{"compound": "gas-phase protonolysis TS for SiH2I2 + (CH3)2NNH2 → SiH2INHN(CH3)2 + HI", "system": "singlet pathway", "method": "ωB97X-D3(BJ)", "length of the breaking Si–I bond [angstrom]": 3.77, "Mayer bond order of the breaking Si–I bond": 0.06, "length of the breaking H–N bond [angstrom]": 1.40, "Mayer bond order of the breaking H–N bond": 0.29, "forming Si–N bond length [angstrom]": 1.77, "MBO(Si···N) for the bond being formed": 1.00}